Computed values

Q: What does r²SCAN give for a (112̄0)-oriented hexagonal Laves phase WBe₂ surface?
A: The surface energy γ is 3.47 J/m^2.

Q: What does r²SCAN give for the (10-12) surface of Ti2NbC3 (P-3m1)?
A: The surface energy γ is 1.61 J/m^2.

Task: estimate the r²SCAN result for a (111)-oriented LiYRuH₆ surface (F4̄3m) (remark: may be polar).
Answer: surface energy γ 1.06 J/m^2

Task: estimate the r²SCAN result for a (100)-oriented TlUO₃ surface (Pm3̄m).
Answer: surface energy γ 0.74 J/m^2

Task: estimate the r²SCAN result for a (101)-oriented WSi surface (P4/nmm).
Answer: surface energy γ 2.71 J/m^2

Q: What does r²SCAN give for a (013)-oriented Ti₄Sn surface (Imma)?
A: The surface energy γ is 1.74 J/m^2.

Task: estimate the r²SCAN result for the (001) surface of SrBi6V4O20 (P-1).
Answer: surface energy γ 0.46 J/m^2

Q: What does r2SCAN+rVV10 give for a (001)-oriented KCdAs surface (P4/nmm)?
A: The surface energy γ is 0.24 J/m^2.